The Br_S defect (site 3 of 3) in Cd6S5Se (space group P2/m, No. 10) (substitution level 1/10) was studied in vdW-DF2 (remark: doubtful: it includes the strain energy of another functional's geometry), where its energy of substitution equals -0.70 eV. the (10-10) Pb3S4Sn surface (space group R-3m, No. 166) (3.6 Å thick film) was studied in PBEsol, where its VBM depth below vacuum equals 4.47 eV. A neutral Ni vacancy in CrNi3 (space group P63/mmc) (24-atom cell) was studied in r²SCAN, where its mean radial displacement of the defect's first coordination shell (positive outward) equals -0.024 Å and its maximum displacement of a host atom from its unrelaxed position equals 0.083 Å. The In_Zn defect (site 1 of 3) in ordered Hg0.4Zn0.6Se0.6Te0.4 (space group Cm, No. 8) (substitution level 1/9) was studied in HSE06, where its calculated width of the largest electronic gap close to EF equals 0.618 eV and its calculated energy gap between occupied and unoccupied states equals 0.000 eV.